Simulation summary

According to mTASK, ScRhAu2 [I4/mmm] has a density of states within about 0.2 eV of the Fermi energy of 0.281 states/eV per atom and an average vF of 4.873 10⁵ m/s.